First-principles data

cyclo[C(CH2CH3)(SiH3)CHCHCHCH](ads) → EtCp(ads) + SiH3(ads) on NiSi(010) with Ni/Si termination (b < a < c setting) by rev-vdW-DF2 -> r(C···Si) of the scissile bond in the transition structure 2.65 Å, modulus of the imaginary harmonic frequency of the transition structure on a rigid slab 267 cm-1, transition-state net Bader charge of the adsorbate -1.16 e, zero-point energy correction to the forward activation energy -0.07 eV